{"formula": "triclinic Cr₃H₉S₂O₁₅", "sg": "P1", "xc": "r²SCAN+U+rVV10", "mean Bader basin volume (Cr) [Å³]": 7.7, "mean Bader basin volume (H) [Å³]": 1.7, "mean Bader basin volume (S) [Å³]": 3.5, "mean Bader basin volume (O) [Å³]": 13.9}
{"formula": "La2RuSe", "sg": "P4mm", "xc": "r²SCAN+rVV10", "mean Bader basin volume (La) [Å³]": 23.3, "mean Bader basin volume (Ru) [Å³]": 32.4, "mean Bader basin volume (Se) [Å³]": 31.5}
{"formula": "orthorhombic Pt₃Pd₃Hf₂", "sg": "Pmmm", "xc": "r2SCAN", "mean Bader basin volume (Hf) [Å³]": 11.8, "mean Bader basin volume (Pd) [Å³]": 16.0, "mean Bader basin volume (Pt) [Å³]": 18.6}
{"formula": "monoclinic Al₃Ir₂La", "sg": "C2/m", "xc": "r2SCAN", "mean Bader basin volume (La) [Å³]": 20.8, "mean Bader basin volume (Ir) [Å³]": 33.8, "mean Bader basin volume (Al) [Å³]": 7.4}
{"formula": "monoclinic TlCsAs", "sg": "C2/m", "xc": "r²SCAN+rVV10", "mean Bader basin volume (Cs) [Å³]": 40.6, "mean Bader basin volume (Tl) [Å³]": 36.8, "mean Bader basin volume (As) [Å³]": 34.3}
{"formula": "B2 RhLu", "xc": "r2SCAN", "mean Bader basin volume (Lu) [Å³]": 13.8, "mean Bader basin volume (Rh) [Å³]": 23.3}
{"formula": "hexagonal Ga₄Ag₆Sr", "sg": "P6̄m2", "xc": "r2SCAN", "mean Bader basin volume (Sr) [Å³]": 19.7, "mean Bader basin volume (Ag) [Å³]": 20.4, "mean Bader basin volume (Ga) [Å³]": 17.2}
{"formula": "CaHf(PO4)2", "sg": "P-3m1", "xc": "r2SCAN", "mean Bader basin volume (Ca) [Å³]": 12.8, "mean Bader basin volume (Hf) [Å³]": 9.9, "mean Bader basin volume (P) [Å³]": 2.7, "mean Bader basin volume (O) [Å³]": 15.8}
{"formula": "wurtz-stannite ZnAg₂SiS₄", "xc": "r2SCAN", "mean Bader basin volume (Ag) [Å³]": 21.5, "mean Bader basin volume (Zn) [Å³]": 13.2, "mean Bader basin volume (Si) [Å³]": 5.9, "mean Bader basin volume (S) [Å³]": 26.0}
{"formula": "monoclinic Fe₂NpGe₂", "sg": "C2/m", "xc": "r2SCAN", "mean Bader basin volume (Np) [Å³]": 21.1, "mean Bader basin volume (Fe) [Å³]": 13.3, "mean Bader basin volume (Ge) [Å³]": 19.2}
{"formula": "scheelite WCaO₄", "xc": "r2SCAN", "mean Bader basin volume (Ca) [Å³]": 11.6, "mean Bader basin volume (W) [Å³]": 10.0, "mean Bader basin volume (O) [Å³]": 14.1}
{"formula": "tetragonal AlAg₂Sc₃", "sg": "P4/mmm", "xc": "r2SCAN", "mean Bader basin volume (Sc) [Å³]": 12.3, "mean Bader basin volume (Ag) [Å³]": 27.5, "mean Bader basin volume (Al) [Å³]": 26.6}
{"formula": "tetragonal FeMnZr₂", "sg": "P4/mmm", "xc": "r2SCAN", "mean Bader basin volume (Zr) [Å³]": 16.0, "mean Bader basin volume (Mn) [Å³]": 19.4, "mean Bader basin volume (Fe) [Å³]": 19.7}
{"formula": "monoclinic C₁₄H₁₀MnN₆Ni", "sg": "C2/m", "xc": "r²SCAN+rVV10", "mean Bader basin volume (Mn) [Å³]": 9.8, "mean Bader basin volume (Ni) [Å³]": 11.8, "mean Bader basin volume (C) [Å³]": 11.4, "mean Bader basin volume (N) [Å³]": 18.2, "mean Bader basin volume (H) [Å³]": 6.7}
{"formula": "cubic NiMgCaH₄", "sg": "P2₁3", "xc": "r2SCAN", "mean Bader basin volume (Ca) [Å³]": 14.2, "mean Bader basin volume (Mg) [Å³]": 6.0, "mean Bader basin volume (Ni) [Å³]": 17.7, "mean Bader basin volume (H) [Å³]": 9.3}
{"formula": "Eu2CdTl", "sg": "Fm-3m", "xc": "r2SCAN", "mean Bader basin volume (Eu) [Å³]": 23.4, "mean Bader basin volume (Cd) [Å³]": 34.9, "mean Bader basin volume (Tl) [Å³]": 39.9}
{"formula": "BaSrIn4", "sg": "Imm2", "xc": "r2SCAN", "mean Bader basin volume (Ba) [Å³]": 29.7, "mean Bader basin volume (Sr) [Å³]": 22.6, "mean Bader basin volume (In) [Å³]": 33.9}
{"formula": "orthorhombic PtPdLa₂", "sg": "Amm2", "xc": "r2SCAN", "mean Bader basin volume (La) [Å³]": 22.6, "mean Bader basin volume (Pd) [Å³]": 26.9, "mean Bader basin volume (Pt) [Å³]": 29.7}
{"formula": "orthorhombic SiO₂", "sg": "Pnnm", "xc": "r2SCAN", "mean Bader basin volume (Si) [Å³]": 2.7, "mean Bader basin volume (O) [Å³]": 18.7}
{"formula": "hexagonal SnAu₂Ba₂As", "sg": "P6̄m2", "xc": "r2SCAN", "mean Bader basin volume (Ba) [Å³]": 27.9, "mean Bader basin volume (Au) [Å³]": 30.8, "mean Bader basin volume (Sn) [Å³]": 32.4, "mean Bader basin volume (As) [Å³]": 29.4}
{"formula": "HfVTe4", "sg": "P2/m", "xc": "r²SCAN+rVV10", "mean Bader basin volume (Hf) [Å³]": 14.5, "mean Bader basin volume (V) [Å³]": 11.9, "mean Bader basin volume (Te) [Å³]": 37.0}
{"formula": "rhombohedral Bi₂CaLi₄", "sg": "R3̄m", "xc": "r2SCAN", "mean Bader basin volume (Li) [Å³]": 4.2, "mean Bader basin volume (Ca) [Å³]": 16.1, "mean Bader basin volume (Bi) [Å³]": 64.7}
{"formula": "Y2NiRuZn", "sg": "Imm2", "xc": "r2SCAN", "mean Bader basin volume (Y) [Å³]": 16.0, "mean Bader basin volume (Ni) [Å³]": 19.6, "mean Bader basin volume (Ru) [Å³]": 25.7, "mean Bader basin volume (Zn) [Å³]": 18.2}
{"formula": "rhombohedral GdHBrF", "sg": "R3̄m", "xc": "r²SCAN+rVV10", "mean Bader basin volume (Gd) [Å³]": 14.8, "mean Bader basin volume (H) [Å³]": 7.9, "mean Bader basin volume (Br) [Å³]": 33.5, "mean Bader basin volume (F) [Å³]": 11.3}
{"formula": "orthorhombic Sn₅Ti₆", "sg": "Immm", "xc": "r2SCAN", "mean Bader basin volume (Ti) [Å³]": 13.2, "mean Bader basin volume (Sn) [Å³]": 27.2}
{"formula": "orthorhombic Ga₆Cr₂Zr₃", "sg": "Pmmn", "xc": "r2SCAN", "mean Bader basin volume (Zr) [Å³]": 15.4, "mean Bader basin volume (Cr) [Å³]": 13.8, "mean Bader basin volume (Ga) [Å³]": 19.1}
{"formula": "SrNi4Ga6", "sg": "P-6m2", "xc": "r2SCAN", "mean Bader basin volume (Sr) [Å³]": 17.2, "mean Bader basin volume (Ni) [Å³]": 14.4, "mean Bader basin volume (Ga) [Å³]": 15.2}
{"formula": "cubic NiP₂", "xc": "r2SCAN", "mean Bader basin volume (Ni) [Å³]": 10.4, "mean Bader basin volume (P) [Å³]": 14.9}
{"formula": "monoclinic SnScCuS₃", "sg": "P2₁/m", "xc": "r2SCAN", "mean Bader basin volume (Cu) [Å³]": 12.0, "mean Bader basin volume (Sc) [Å³]": 10.2, "mean Bader basin volume (Sn) [Å³]": 21.7, "mean Bader basin volume (S) [Å³]": 25.8}
{"formula": "orthorhombic Al₁₀Os₂Yb", "sg": "Cmcm", "xc": "r2SCAN", "mean Bader basin volume (Yb) [Å³]": 15.8, "mean Bader basin volume (Os) [Å³]": 42.6, "mean Bader basin volume (Al) [Å³]": 10.9}
{"formula": "triclinic Fe₃Cu₂P₆TeO₂₄", "sg": "P1", "xc": "r²SCAN+U", "mean Bader basin volume (Cu) [Å³]": 14.2, "mean Bader basin volume (Fe) [Å³]": 7.5, "mean Bader basin volume (P) [Å³]": 2.8, "mean Bader basin volume (Te) [Å³]": 8.2, "mean Bader basin volume (O) [Å³]": 15.3}
{"formula": "tetragonal Al₇Ba₂Si", "sg": "P4̄m2", "xc": "r2SCAN", "mean Bader basin volume (Ba) [Å³]": 26.5, "mean Bader basin volume (Al) [Å³]": 21.6, "mean Bader basin volume (Si) [Å³]": 29.3}